First-principles data

According to r2SCAN+U, the (011) face of beta-vanadium(IV) oxide sulfate (top layer a half-occupied layer of O, then S, a half-occupied layer of O and 2 O) has an E<sub>SS</sub> − E<sub>V</sub> (filled surface states) of 0.25 eV and an azimuthally averaged tensile surface stress of 0.7 N/m.
According to r²SCAN, the (10-2) surface of DyP5 (P21/m) (ending in half a plane of P over DyP2) (remark: 4f levels left out) has an E<sub>SS</sub> − E<sub>V</sub> (filled surface states) of 0.27 eV and an azimuthally averaged tensile surface stress of 0.2 N/m.
According to HSE, Bi vacancy in BiInS3 (Pnma) (remark: further charges may be stable) has a transition level ε(+3/+1) measured from the VBM of 0.63 eV, a transition level ε(+3/+1) measured down from the CBM of 1.55 eV, a transition level ε(+1/-3) measured from the VBM of 1.41 eV and a transition level ε(+1/-3) measured down from the CBM of 0.77 eV.
According to r2SCAN with HSE06 band edges, Ni at the Bi position in Bi<sub>2</sub>O<sub>2</sub>(SO<sub>4</sub>) (No. 15) (remark: further charges may be stable) has a transition level ε(+3/+1) measured from the VBM of 0.07 eV, a transition level ε(+3/+1) measured down from the CBM of 3.96 eV, a transition level ε(+1/0) measured from the VBM of 0.53 eV, a transition level ε(+1/0) measured down from the CBM of 3.51 eV, a transition level ε(0/-1) measured from the VBM of 1.22 eV and a transition level ε(0/-1) measured down from the CBM of 2.82 eV.
According to r2SCAN with HSE06 band edges, the S vacancy in yttrium scandium indium sulfide (Y<sub>2</sub>ScInS<sub>6</sub>) (No. 146) (Wyck. 9b, frac. coords. 0.04 0.68 0.27) (remark: further charges may be stable) has a transition level ε(+2/0) measured from the VBM of 1.58 eV and a transition level ε(+2/0) measured down from the CBM of 1.06 eV.
According to HSE, the (010) face of CaCoTe<sub>2</sub>O<sub>8</sub> (No. 65) (top layer 2 O, then CaCoTe<sub>2</sub>O<sub>4</sub>, from the bulk band edges) has an electron affinity χ of 5.43 eV.
At the r2SCAN with HSE06 band edges level, Ni on Al's site in Al2AsP (P-4m2) shows a ZPL energy for electron capture by the 0 charge state of 0.98 eV, a relaxation energy E<sub>rel</sub> (electron capture, initial charge 0) of 0.22 eV, a ⟨ħω⟩ (e⁻ capture, initial q = 0) of 36 meV, a lower limit of the Huang-Rhys parameter for electron capture at q = 0 of 6.2, a classical barrier for electron capture by multiphonon emission at a center of charge 0 of 0.64 eV and an emission peak energy for radiative electron capture in charge state 0 of 0.76 eV.
At the r²SCAN level, the (100) surface of Sc4AsS3 (I4/mmm) (ending in Sc4AsS3 over Sc4AsS3) shows an azimuthally averaged tensile surface stress of 1.8 N/m.
At the r2SCAN+U level, the (20-1) face of strontium titanium oxide (Sr<sub>2</sub>Ti<sub>6</sub>O<sub>13</sub>) (No. 12) (top layer O, then O and Sr, from the bulk band edges) shows an ionization potential (IP) of 3.61 eV.
At the r²SCAN level, the (21-30) surface of BaPtO3 (P63mc) (ending in O over O, Ba and O) shows an E<sub>SS</sub> − E<sub>V</sub> (filled surface states) of 0.80 eV and an azimuthally averaged tensile surface stress of 0.1 N/m.
At the r2SCAN+rVV10 with HSE06 band edges level, As on Se's site in KAuSe (Cmcm) (in the growth that favours it most) shows a ΔE<sub>f</sub>(q = +1) with the Fermi energy at the VBM of 1.04 eV, a ΔE<sub>f</sub>(q = 0) with the Fermi energy at the VBM of 1.08 eV and a ΔE<sub>f</sub>(q = -1) with the Fermi energy at the VBM of 2.48 eV.
At the r2SCAN+rVV10 level, the (0001) face of iron thiogallate (FeGa<sub>2</sub>S<sub>4</sub>) (No. 164) (top layer S, then Ga) shows a S surface-atom displacement along the outward normal, referenced to the slab center of 0.00 angstrom.
According to r2SCAN+rVV10 with HSE06 band edges, interstitial Au in SrAu2S2 (I41/amd) has a transition level ε(-2/-3) measured from the VBM of 2.40 eV and a transition level ε(-2/-3) measured down from the CBM of 0.03 eV.
At the r²SCAN level, the (103) face of MoSi2-type Hf<sub>2</sub>Cu (No. 139) (top layer Hf<sub>2</sub>Cu, then Hf<sub>2</sub>Cu) shows an azimuthally averaged tensile surface stress of 2.0 N/m.
At the r2SCAN+rVV10 with HSE06 band edges level, N on Te's site in GeSb2Te4 (R3m) (site 3a at 0 0 0.11, in the growth that favours it most) shows a ΔE<sub>f</sub>(q = 0) with the Fermi energy at the VBM of 2.47 eV and a ΔE<sub>f</sub>(q = -1) with the Fermi energy at the VBM of 2.47 eV.
According to r²SCAN, the (101) face of intermetallic SrMg<sub>4</sub>Pd (No. 51) (top layer a half-occupied layer of Mg, then Sr) has a workfunction of 3.04 eV.